The reaction O-H* + Ru(PhEt)(Et-chd) → O-Ru(PhEt)(Et-chd·H)* (Ru(PhEt)(Et-chd) = (1-ethyl-1,4-cyclohexadiene)(ethylbenzene)ruthenium) at a full inhibitor layer of (dimethylamino)trimethylsilane (bound by SiMe3(NMe2) + H* → SiC3H9* + C2H7N; 0.7 per nm²) on methylated amorphous SiO<sub>2</sub> with 2.8 × 10¹⁴ Si-CH<sub>3</sub>/cm² and 1.4 × 10¹⁴ OH/cm² (SiOCH model) (1.45 nm² cell, gas at 10 Pa) was studied in transition-state theory on rev-vdW-DF2//r²SCAN+rVV10 (remark: not checked against measurements; a spectator ligand has slipped on or left its metal; crowded by its periodic images; one patch of a glass that a learned potential made; the product can fall back, so it assumes a further step that takes 1 s; the slab may have a lower form; with estimated vibrations), where its log10(r<sub>net</sub> / s⁻¹) per site at 150 °C, competing reactions neglected equals -20.5, its log10(r<sub>net</sub> / s⁻¹) per site at 250 °C, competing reactions neglected equals -18.0 and its log10(r<sub>net</sub> / s⁻¹) per site at 350 °C, competing reactions neglected equals -17.6. Within r²SCAN + Boltzmann transport, fcc Al(111) with 8.1 N atoms per nm², deposited at random and annealed (mean of 2 samples, 111 Å² surface cell) (remark: this method missed its lab check) is found to have a complement of the specularity parameter, 1 - p (0 for specular scattering) of 0.847 and a surface-scattering contribution to the resistivity–thickness product per surface, thick-film limit of 8.02 μΩ cm nm.